Calculations on a substitutional Br impurity at the O site (Br_{O}) in alpha-Al2O3 (charge state +1, free-carrier scattering neglected, defect concentration 1 × 10²⁰ cm⁻³) with r²SCAN + T-matrix and Boltzmann transport (remark: this method missed its lab check on dopants that give free carriers) yield an avg. phonon-defect scattering rate (ΔM only, f = 2 THz) of 0.47 ns⁻¹, an avg. phonon-defect scattering rate (ΔM only, f = 3 THz) of 3.3 ns⁻¹, an avg. phonon-defect scattering rate (ΔM only, f = 4 THz) of 19 ns⁻¹, an avg. phonon-defect scattering rate (ΔM only, f = 6 THz) of 140 ns⁻¹, an avg. phonon-defect scattering rate (ΔM only, f = 8 THz) of 71 ns⁻¹ and an avg. phonon-defect scattering rate (ΔM only, f = 12 THz) of 30 ns⁻¹.
With HSE06 on r²SCAN geometries, we obtain for an O atom (bonded to 3 In at 2.06 to 2.12 Å) in In2O3 (amorphous) (sample 3, generated by quenching, no defect introduced) (remark: such values missed their lab check; a learned potential made the glass) a nuclear quadrupole coupling constant C_Q of ¹⁷O of 3.84 MHz.